DFT results

Within r²SCAN+U, lithium manganese tantalum oxide (LiMnTaO₄) (No. 74) is found to have a largest atomic magnetic moment of 4.01 μB, a magnetisation μ0M of 0.00 T and an energy of the lowest non-ferromagnetic order relative to the ferromagnetic state of -12 meV per magnetic atom.
Within r²SCAN, the Mn-Fe-Al compound Mn₂Fe₂Al (No. 139) is found to have a largest atomic magnetic moment of 3.40 μB, a magnetisation μ0M of 0.00 T, a Fermi-level spin polarization magnitude of 0.0 % and an energy of the lowest non-ferromagnetic order relative to the ferromagnetic state of -131 meV per magnetic atom.
Within r²SCAN+rVV10, Li3Fe5S8 (I-4) (remark: the magnetic order is undecided) is found to have a largest atomic magnetic moment of 3.43 μB, a magnetisation μ0M of 0.11 T and an energy of the lowest non-ferromagnetic order relative to the ferromagnetic state of -332 meV per magnetic atom.
orthorhombic LaCrO₃ was studied in HSE06, where its largest atomic magnetic moment equals 2.40 μB, its magnetisation μ0M equals 0.00 T and its energy of the lowest non-ferromagnetic order relative to the ferromagnetic state equals -62 meV per magnetic atom. In experiments on it, the ordered moment is 2.8 μB (perovskite, for Cr).